Formula; Symmetry; System; Functional; Remark; Midgap formation energy [eV]; Favored charge state for the Fermi level at the gap center [e]
ZnInGaO4; R3m; substitutional Cd impurity at the In site, chemical potentials referenced to the elemental phases; rev-vdW-DF2 with HSE06 band edges; not checked against measurements; 2.61; -1